Compound, Space group, Method, Result
Sc3Te, Cmcm, DFT (r2SCAN), density ρ 4.595 g/cc; avg. NN distance r_NN 2.940 angstrom; length of lattice vector a 3.743 angstrom; lattice parameter b 11.32 angstrom; lattice constant c 8.952 angstrom; average distance from Te to its 8 nearest neighbors 2.951 angstrom
Cd5Hg7S12, Pm, DFT (PBEsol), density ρ 6.448 g/cc; avg. NN distance r_NN 2.534 angstrom; length of lattice vector a 7.176 angstrom; lattice parameter b 4.154 angstrom; lattice constant c 20.45 angstrom; lattice angle β of the conventional cell 96.69 deg
Co3Fe, Pm-3m, DFT (PBEsol), density ρ 9.079 g/cc; avg. NN distance r_NN 2.469 angstrom; average distance from Fe to its 12 nearest neighbors 2.469 angstrom; average distance from Co to its 12 nearest neighbors 2.469 angstrom
Mo4V6TiHf3, Cm, DFT (r2SCAN), density ρ 9.561 g/cc; avg. NN distance r_NN 2.623 angstrom; length of lattice vector a 13.18 angstrom; lattice parameter b 4.435 angstrom; lattice constant c 7.712 angstrom; lattice angle β of the conventional cell 101.2 deg